Computed values

formula; system; functional; remark; vertical IE [eV]; IE_ad [eV]; vertical electron affinity [eV]; electron affinity (adiabatic) [eV]; vertical detachment energy (VDE) of the anion [eV]
gaseous GeH2Me; name: dihydrido(methyl)germanium; PBE0-D3(BJ)//ωB97X-D3(BJ); not checked against measurements; 8.16; 7.31; 0.68; 1.33; 1.84
gaseous NbO2Br; name: bromodioxoniobium; ωB97M-V//ωB97X-D3(BJ); not checked against measurements; 11.09; 10.67; 2.28; 2.48; 2.65